DFT results

rhombohedral K2Sn2O3 / HSE06 / calculated band gap: 1.73 eV
triclinic Zn3Be8InTe12 (space group P1, triclinic) / r2SCANh / calculated band gap: 1.03 eV
rhombohedral ReSb5O12(SO4)4 (space group R3, rhombohedral), (0001) surface / HSE06, as a correction to r2SCAN+rVV10 (remark: from the mean of two unlike faces) / HSE06 ionization potential: 10.54 eV / HSE06 electron affinity of the most stable surface: 7.64 eV
tetragonal Ta2NiRh2Ir3 (space group P-4m2, tetragonal), (112) surface, NSP calculation / r2SCAN / work function: 5.19 eV